Computed values

ordered Cs₁.₅Na₀.₅O (#166) by r2SCAN+rVV10 => energy of formation -1.18 eV per atom